First-principles data

[r2SCAN] In3AuBa (#107): shear modulus = 24.5 GPa, Young's modulus (Y) = 63.5 GPa, Poisson ratio = 0.30, ρ_calc = 8.09 g/cm³, bulk modulus = 51.8 GPa, universal anisotropy index (5G_V/GR + KV/KR − 6) = 0.45
[r2SCAN] CaWO4 (I41/a): shear modulus = 38.3 GPa, Young's modulus (Y) = 99.9 GPa, Poisson ratio = 0.30, ρ_calc = 6.13 g/cm³, bulk modulus = 84.0 GPa, universal anisotropy index (5G_V/GR + KV/KR − 6) = 0.58; vs measured: shear modulus = 37.41 GPa (tetragonal, 293 K, Hill average of single-crystal elastic constants), Young's modulus = 96 GPa, Poisson's ratio = 0.299 (tetragonal, 293 K, Hill average of measured adiabatic single-crystal elastic constants), density = 6060 kg/m³, bulk modulus = 76.5 GPa (scheelite, single crystal, 298 K, adiabatic)
[r2SCAN] CsBS3O11 (#14): shear modulus = 6.9 GPa, Young's modulus (Y) = 17.4 GPa, Poisson ratio = 0.27, ρ_calc = 2.80 g/cm³, bulk modulus = 12.0 GPa, universal anisotropy index (5G_V/GR + KV/KR − 6) = 1.4
[r2SCAN] InV4C3 (#194): shear modulus = 157 GPa, Young's modulus (Y) = 381 GPa, Poisson ratio = 0.21, ρ_calc = 6.70 g/cm³, bulk modulus = 219 GPa, universal anisotropy index (5G_V/GR + KV/KR − 6) = 0.04